First-principles data

oxygen vacancy (V_O) in the vicinity of the HfO2/Si(001) interface, 2.7 Å into the amorphous HfO2 from interface 1, the upper (001) face of Si against HfO2, total charge 0, reaction: the O vacancy + H2 → 2 H on its cations by RPBE (remark: one path at one site in one model; the start was held apart, and is no minimum; the H2 is bound to the site; a doubtful saddle; no saddle lies above both ends; not checked against measurements) → forward barrier 0.00 eV
the reaction cyclo[CCCH2CHCCCHCH]* → CCH2CHCCCHCHC* on Ir(100) by harmonic transition-state theory on r2SCAN+rVV10//rev-vdW-DF2 (remark: the same calculation in rev-vdW-DF2 missed its lab check on barriers) → log10 of the forward rate constant in s⁻¹ (200 °C) -0.1, log10 of the forward rate constant in s⁻¹ (300 °C) 2.3, log10 of the forward rate constant in s⁻¹ (400 °C) 4.0, log10 of the backward rate constant in s⁻¹ (300 °C) -6.4